First-principles data

We ran optB88-vdW//rev-vdW-DF2 on CH2NH on Al-terminated Ni2Al3(10-11) (remark: the same calculation in rev-vdW-DF2 missed its lab check on binding energies) and found that its adsorption free energy in the harmonic approximation at 200 °C and 10 Pa is -1.33 eV, its adsorption free energy in the harmonic approximation at 300 °C and 10 Pa is -1.06 eV and its adsorption free energy in the harmonic approximation at 400 °C and 10 Pa is -0.79 eV. When tungsten substituting for germanium (W(Ge)) in argutite (GeO2) (net spin 1 μB at charge +1 and 2 μB at charge 0) is calculated with HISS, the ΔQ in the one-dimensional configuration coordinate diagram (+1/0) is 0.88 amu^½ Å and the largest atomic displacement between the +1 and 0 charge states is 0.05 Å. When the reaction Ge-Ge + H2O → Ge-OH + H-Ge of one molecule with one Ge-Ge bond in glassy GeSe (at one 2.47 Å bond picked as typical, with the attacked Ge bonded to 2 Se and 2 Ge, and the leaving Ge to 2 Se and 2 Ge at angles of 91°, 102° and 151° to the bond) is calculated with PBE0-D3(BJ) on r2SCAN+rVV10 geometries (remark: the same calculation in r2SCAN+rVV10 missed its lab check on reaction energies; a learned potential made the glass), the reaction energy relative to the gas-phase molecule and the pristine glass (negative = exothermic) is 1.38 eV. We ran rev-vdW-DF2 on the band of the rock of CH3 bonded to N (mixed with the antisymmetric deformation of CH3 bonded to N; the highest in wavenumber of 3 such; 4 modes per cell) at the reacting site after the step Hf(NMe2)4 → Hf(NMe2)3* + NMe2* on Ru(0001) + 1/4 ML O (hcp hollows, 2×2) (1.0 nm² cell) (remark: not checked against measurements; the product may have lower forms) and found that its out-of-plane IR intensity per cell is 4.4 km/mol. We ran PBE0-D3(BJ)//ωB97X-D3(BJ) on the encounter complex in the gas-phase protolytic reaction of Ti(CH3)Cl3 with HCOOH yielding Ti(HCOO)(CH3)Cl2 and HCl (singlet) (remark: not checked against measurements) and found that its enthalpy at 298 K with respect to the infinitely separated reactants is -40.7 kJ mol⁻¹. We ran r2SCAN+rVV10 on the reaction H(surface) + HI(g) → I(surface) + H2(g) on H-terminated Si(110) surface, one H atop each top Si atom, after I substitution of 0.8 H nm⁻² (1.25 nm² cell) (remark: this method missed its lab check on metals) and found that its mean energy of reaction for building up this coverage from zero is -0.89 eV. We ran transition-state theory with Eckart tunneling on ωB97M-V//ωB97X-D3(BJ) on the gas-phase protonolysis Al(N(CH3)2)3 + PH3 → Al(N(CH3)2)2(PH2) + HN(CH3)2 (remark: this method missed its lab check on rates) and found that its log10 k at 100 °C (high-pressure limit, k in cm³ molecule⁻¹ s⁻¹) is -22.3, its log10 k at 200 °C (high-pressure limit, k in cm³ molecule⁻¹ s⁻¹) is -20.4, its log10 k at 300 °C (high-pressure limit, k in cm³ molecule⁻¹ s⁻¹) is -19.1 and its log10 k at 400 °C (high-pressure limit, k in cm³ molecule⁻¹ s⁻¹) is -18.1. When N on O's site next to Y on Hf's site in HfZrO4 (space group Pc) (polar orthorhombic phase, Hf and Zr in alternate (001) planes, charge 0, at a 3-fold site of O, C1 symmetry, local vibrational mode: the only one, an asymmetric O-N-Zr stretch) is calculated with r²SCAN (remark: its lab check passed, but had no case like this; may lie within the host's longitudinal optical band), the harmonic ¹⁴N → ¹⁵N isotope shift for the defect N atom is -15.1 cm-1 and the Δω_harm (¹⁶O → ¹⁸O at an O site 1.53 Å from the defect N) is -13.0 cm-1. When tungsten substituting for carbon (W(C)) in C1 N4 Si2 (space group Aea2) is calculated with DD-RSH-CAM, the dNN(W–N) at q = -2 is 1.76 Å, the tungsten displacement from the lattice site in the -2 charge state is 1.27 Å, the dNN(W–N) at q = -3 is 1.77 Å, the tungsten displacement from the lattice site in the -3 charge state is 1.22 Å, the dNN(W–N) at q = -4 is 1.78 Å and the tungsten displacement from the lattice site in the -4 charge state is 1.54 Å. When the indium-vacancy pair (In(Ga)–V(Ga)) in wurtzite GaN (charge 0, spin 3/2, about Cs symmetry, nucleus: In with 4 N at 2.06 to 2.15 Å, part of the defect, 3.22 Å from the atom with the most spin) is calculated with HSE06, the ¹¹⁵In nuclear quadrupole coupling constant is -157 MHz, the EFG asymmetry parameter η is 0.59, the Voronoi spin population of the atom is -0.003 electrons, the atomic s spin population ρs (PAW sphere) is -0.003 electrons, the l = 1 component of the spin population in the atom's PAW sphere is -0.002 electrons and the d-projected spin magnetization within the atom's PAW sphere is 0.002 electrons. When an O atom (bonded to 2 In and 2 Zn; 3.44 Å from the defect) at an O vacancy with one H 2.4 Å away (charge -1; as H on metal; the missing O was bonded to 1 In and 2 Zn; the metals nearest to the vacant site are Zn at 1.5 Å, Zn at 1.6 Å, In at 2.4 Å, Zn at 2.8 Å and Zn at 2.9 Å) in amorphous multicomponent oxide with In, Ga and Zn cations in a mole ratio of 5:1:6 is calculated with r²SCAN (remark: such values missed their lab check; a learned potential made the glass; it may ionize in a larger cell; metals trap two of the electrons, and in HSE06 such forms are almost never as stable as charge +1), the ¹⁷O quadrupolar coupling constant C_Q is 1.36 MHz and the EFG asymmetry parameter η is 0.57. We ran r²SCAN on the tin-carbon pair (Sn(C)–C(i)) in diamond (C) (in its lowest form at each charge) (remark: depends on the cell's size) and found that its P_min (q = +1, EF at VBM), lowest principal value of the elastic dipole tensor Pij (P > 0 for expansion) is 53.2 eV, its middle principal elastic dipole moment at charge +1, Fermi level at VBM (sign convention: positive expands the crystal) is 65.1 eV and its P_max(q = +1, EF = E_VBM), largest eigenvalue of the elastic dipole tensor (positive = expansion) is 109.0 eV. We ran HSE06 on the aluminum-oxygen pair (Al(Zn)–O(i)) in Ga1 In1 O4 Zn1 (space group P2/m) (with its cations ordered, net spin 0 μB at charge +1 and 1 μB at charge 0, in a metastable form at charge +1) (remark: one charge is never the lowest (negative U)) and found that its ΔQ in the one-dimensional configuration coordinate diagram (+1/0) is 4.71 amu^½ Å and its largest atomic displacement between the +1 and 0 charge states is 0.61 Å. We ran LC-ωPBE-D3(BJ)/SMD//B3LYP-D4 on aqueous-phase HCl attack cleaving the Sn–N linkage of the SnF3-NHSn(OH)3 cluster representing an oxidized tin nitride surface (3 further explicit waters, etchant at 1 mol/L, its parts already together, a path on which the metal first binds the new group) (remark: this method missed its lab check; rough, as its top isn't a saddle; the metal has fewer neighbors than in many solids, so may react far more easily than its film; the metal may hold too few waters; ωB97M-V's barriers on metals are below measured ones; forms with a further bridge, which can be much lower, were left out) and found that its free energy of activation ΔG_act (25 °C, max. rise from reactants or any prior minimum) is 99.4 kJ mol⁻¹ and its base-10 logarithm of the per-bond Eyring rate in s⁻¹ at 25 °C and a pre-associated etchant concentration of 1 mol L⁻¹ is -4.6. When the chlorine-fluorine pair (Cl(O)–F(O)) in alpha-Al2O3 (charge -1, spin 1/2, about C1 symmetry, nucleus: Al with 5 O at 1.83 to 2.14 Å, 2.48 Å from the atom with the most spin) is calculated with HSE06 (remark: this charge is never the stable one; the isotropic part lacks core polarization), the isotropic hyperfine parameter a for ²⁷Al is 412 MHz and the b(²⁷Al) = (A∥ − A_iso)/2 is 16.8 MHz. When an O atom (bonded to 1 In and 2 Ga; 2.75 Å from the defect) at interstitial H (charge +1; as a hydroxyl; nearest metals Ga at 2.4 Å, In at 2.6 Å, In at 2.7 Å, In at 3.0 Å and Ga at 3.1 Å) in amorphous In-Ga oxide (In:Ga = 1:2) is calculated with r²SCAN (remark: not checked against measurements; a learned potential made the glass; without the cell's charged background, about 0.2 eV higher per unit of positive charge; with the core hole its sign may differ), the initial-state O 1s binding energy relative to the average for oxygen in the defect-free film is 0.77 eV and the O 1s BE shift (initial state only, same atom, defective minus pristine) is 0.18 eV. We ran LAK with a full core hole on r2SCAN geometries on an O atom (neighbours Zn at 1.95 Å (which has 4 O), Zn at 2.02 Å (4 O), Zn at 2.02 Å (4 O), Zn at 2.07 Å (4 O)) in amorphous Ga-Zn oxide (Ga:Zn = 1:5) (defect-free, quenched sample 1, 1 eV broadening, energy scale calibrated to ZnO's measured peak) (remark: not checked against measurements; a learned potential made the glass) and found that its O K-edge XANES peak height (absolute cross section, peak 1 of 3) is 0.90 Mb, its σ_abs at O K-edge peak 2 of 3 is 1.08 Mb and its peak absorption cross section σ_peak at the oxygen K edge (3rd peak out of 3) is 0.40 Mb. We ran r2SCAN+rVV10 on an F atom (bonded to Si of the surface) of reacted NF3 (split into F2N (on Ge) and F (on Si)) on (OH + H)/Si0.5Ge0.5(100) (Si–OH and Ge–H on each dimer, alternate sides of the row) (coverage 0.82 per nm²) (remark: one random arrangement of the alloy; other products may be lower) and found that its F–Si bond length to the surface is 1.61 Å and its height z (z = 0 at the top heavy atom of the adsorbate-free surface) is -0.7 Å. We ran HSE06-D3(BJ)//r2SCAN+rVV10 on the reaction Al* + 3 F* + 2 CO(g) → Al vacancy + AlF3(CO)2(g) at a top Al atom (originally bonded to 5 F) on AlF3 in the amorphous phase (1.39 nm² cell) (remark: not checked against measurements; one site of one small amorphous model) and found that its overall reaction energy per atom removed is 2.86 eV. We ran HSE06 on an As atom (bonded to 1 O at 1.79 Å, 1 Ga at 2.56 Å and 1 In at 2.70 Å; bonded to the added O; 0.9 Å into the In0.5Ga0.5As from the interface) at an As dangling bond (backed by one As, one Ga and one In) with O in place of the As (charge 0; 1.5 Å into the In0.5Ga0.5As from the interface) in a stack of Al2O3-covered, arsenic-terminated In0.5Ga0.5As(001) (remark: one small model of the interface; the alloy is an ordered stand-in) and found that its q_IAO(As) in the ground state is 0.34 e. We ran PBEsol on HSE06 geometries on the aluminum-vacancy pair (Al(Zr)–V(O)) in monoclinic ZrO2 (charge 0, spin 1/2, on the O site with 3 Zr at a mean 2.09 Å, about C1 symmetry, nucleus: Zr with 6 O at 2.04 to 2.26 Å, with the most spin) (remark: hardly checked against measurements for such a metal; much of the isotropic part may be the PAW potential's error; the isotropic part is numerically unsure by about 3 MHz; the orbital term is left out, and may be large; the isotropic part lacks core polarization) and found that its a_iso(⁹¹Zr) is -97.6 MHz. When the band of the antisymmetric deformation of CH3 bonded to N (8 modes per cell) at the reacting site after the step O-Mo(NMe2)3* → O-MoH(NMe2)2* + MeN=CH2 (earlier: Mo(NMe2)4 binds at O-H and loses NMe2 as HNMe2) on α-cristobalite SiO2(101) slab bearing 4.9 single silanols (≡Si-OH) per square nanometer of surface (1.6 nm² cell) is calculated with PBEsol (remark: such values missed their lab check in r2SCAN+rVV10; the product may have lower forms), the intensity-weighted average harmonic wavenumber is 1398 cm-1. When the reaction Ti(CH3CH(CH3)O)2* → Ti(CH3CH(CH3)O)(CH3C(CH3)O)* + H* on Si/Ti-terminated C54-TiSi2(131) (axes a < b < c) is calculated with harmonic transition-state theory on RPBE//rev-vdW-DF2 (remark: the barrier may be too low, as DFT didn't follow the whole path), the log10 kf(200 °C) in s⁻¹ is 2.1, the log10 kf(300 °C) in s⁻¹ is 3.9, the log10 kf(400 °C) in s⁻¹ is 5.2 and the base-10 logarithm of the per-site reverse rate constant in s⁻¹ at 300 °C and unit coverages is 7.8. We ran r2SCAN ΔSCF on HSE06 geometries on an N atom (bonded to 1 Ge at 1.89 Å and 3 Ga at 1.91 to 1.98 Å; bonded to the added Ge; 1.6 Å into the GaN from the interface at the Ga face (0001) of GaN) at a Ga dangling bond (backed by three N) with Ge in place of the Ga (charge +1; spin moment 1 μB; 0.7 Å into the GaN from the interface at the Ga face (0001) of GaN) in a stack of SiO2 on polar-face GaN (remark: atoms' shifts narrowly missed their lab check; one small model of the interface; the mean of any spin-split line) and found that its N 1s chemical shift relative to the same atom in the absence of the defect is 1.03 eV. When near-interface trivalent silicon (two Si back bonds, one O back bond), HfSiO4 on Si(001) (0.7 Å into the Si from interface 1, the upper (001) face of Si against HfSiO4, total charge 0, reaction: among the atoms of Si• + HCl, a step that breaks O-Hf and O-H and forms Si-H and Si-Cl) is calculated with RPBE (remark: one path at one site in one model; a more direct path may be much lower; the start was held apart, and is no minimum; not checked against measurements), the forward reaction barrier is 0.35 eV. When a single Al adatom on Mo(211) is calculated with transition-state theory on PBEsol with r2SCAN+rVV10's prefactor (remark: the same calculation in r2SCAN+rVV10 missed its lab check on barriers), the adatom hop rate per path along the second-easiest diffusion direction at 25 °C is 1.1e-18 s⁻¹, the adatom hop rate per path along the second-easiest diffusion direction at 100 °C is 1.7e-12 s⁻¹, the adatom hop rate per path along the second-easiest diffusion direction at 250 °C is 2.1e-05 s⁻¹ and the adatom hop rate per path along the second-easiest diffusion direction at 400 °C is 0.18 s⁻¹. When an N atom (in C12H33HfN4; bonded to H, 2 C and Hf) of reacted Hf(NEtMe)4 (turned into C12H33HfN4 (with H from the slab, on O)) on amorphous HfO2 with 6.7 OH per nm² (coverage 0.42 per nm²) is calculated with PBEsol ΔSCF on r2SCAN+rVV10 geometries (remark: not checked against measurements; one small patch, and a learned potential made the glass; other products may be lower), the N 1s CLS (reference: N bound to 2 C and 1 Hf in gas-phase TEMAHf) is 1.08 eV. When the reaction of HF with SiF2(OH)(GeH3) in water to give SiF3(OH) and GeH4 (undissociated molecules at 1 mol/L in pure water, no explicit solvent) is calculated with ωB97M-V/C-PCM//B3LYP-D4 (remark: checked against only a few measurements), the Gibbs free energy change for the reaction at 25 °C is -132.1 kJ mol⁻¹. When a cadmium substitutional (Cd(Ge)) in diamond-cubic Ge (space group Fd-3m) (at the measured lattice, charge -1, spin 1/2, about Cs symmetry, nucleus: Ge with 3 Ge at 2.41 to 2.45 Å and 1 Cd at 2.52 Å, 4.12 Å from the atom with the most spin, mean of 2 alike) is calculated with PBEsol on HSE06 geometries (remark: probably depends on the cell's size; sensitive to the k-mesh), the Voronoi spin population of the atom is 0.031 electrons. We ran HISS on interstitial H near the interface of SiO2 on relaxed Si0.75Ge0.25(001) (8.6 Å into the Si0.75Ge0.25 from interface 1, bonded to 2 Si at charge +1, bonded to 1 Si at charge -1) (remark: one site in one model; a metastable level in HSE06; the same calculation in HSE06 missed its lab check) and found that its thermodynamic charge transition level ε(+1/0) referenced to the Si0.75Ge0.25 valence band maximum is 0.99 eV. When the gas-phase reaction between WOF4 and SiH3 yielding WOF3 and SiH3F by abstraction is calculated with transition-state theory with Eckart tunneling on CCSD(T)//ωB97X-D3(BJ) (remark: not checked against measurements; a lower saddle may exist; strong spin-orbit coupling is left out; its basis overbinds saddles with such heavy atoms, so the barrier is probably too low), the log10 k at 100 °C (high-pressure limit, k in cm³ molecule⁻¹ s⁻¹) is -17.6, the log10 k at 200 °C (high-pressure limit, k in cm³ molecule⁻¹ s⁻¹) is -16.7, the log10 k at 300 °C (high-pressure limit, k in cm³ molecule⁻¹ s⁻¹) is -16.0 and the log10 k at 400 °C (high-pressure limit, k in cm³ molecule⁻¹ s⁻¹) is -15.6. We ran PBEsol ΔSCF on r2SCAN geometries on an added C atom (bonded to 2 Al at 2.04 to 2.05 Å, 3 Ti at 2.16 to 2.33 Å and 1 Hf at 2.60 Å; 0.5 Å outside the electrode's outer plane) at interstitial C (0.5 Å outside the electrode's outer plane) in a stack of monoclinic HfO2(001) between Ti3AlC(001) electrodes (remark: atoms' shifts narrowly missed their lab check; one small model of the interface; the stack's own moments are left out) and found that its C 1s core-electron binding energy (CEBE) from the Fermi level, with one-line calibration to experiment is 282.87 eV, its C 1s BE shift vs. the mean BE inside the defect-free electrode is 0.53 eV, its initial-state term of the C 1s XPS chemical shift, measured from the mean peak position within the electrode of the model without the defect is 0.62 eV and its core-hole relaxation part of the C 1s chemical shift with respect to the average line inside the electrode in the pristine structure is -0.09 eV.